Computed values

Q: What does LDA give for NbOI2-type NbOFCl monolayer, Cl/F bridge-ordered, metals dimerized across Cl (after relaxation of an initially polar structure) (remark: not checked against measurements; it has no polar well; another form is lower than the polar one)?
A: The periodicity along the metal-oxygen chain axis is 3.809 Å, the lattice constant along the halogen-bridged axis is 6.184 Å, the thickness between the outermost atomic planes is 3.82 Å and the dimerization amplitude Δd, long minus short M–M distance across the halogen bridges is 0.382 Å.

Q: What does LDA give for an NbOI2-type monolayer of NbOCl2 (at +4% strain along the halogen-bridged axis with the other axis held, relaxed from a polar start) (remark: not checked against measurements)?
A: The periodicity along the metal-oxygen chain axis is 3.821 Å, the lattice constant along the halogen-bridged axis is 6.854 Å, the thickness between the outermost atomic planes is 3.80 Å, the dimerization amplitude Δd, long minus short M–M distance across the halogen bridges is 0.884 Å, the in-plane 2D polarization is 66 pC/m and the metal-ion effective charge averaged over its polar off-centering is 10.7 e.